First-principles data

AgAu5Sn4Sb4 (P-1, triclinic), at 4 GPa | PBEsol | density of states N(E) averaged over approximately EF ± 0.4 eV: 0.380 states/eV per atom
Zr2NbPtS8 (Imm2) | GFN1-xTB (tight binding) | density of states N(E) averaged over approximately EF ± 0.4 eV: 0.760 states/eV per atom